Compound, Theory, Length of the Pt-P bond to the dissociating ligand before dissociation [angstrom], Σ(Wiberg-Mayer bond orders) to the leaving ligand, Reciprocal of the compliance constant of the bond that breaks [N/m], "q_Bader(LG), reactant (LG = leaving group) [e]", Vertical electronic dissociation energy (unrelaxed fragments) [kJ/mol]
gas-phase reaction Pt(CO)3(PH3) → Pt(CO)3 + PH3, PBE0-D3(BJ), 2.343, 0.34, 121, 0.24, 133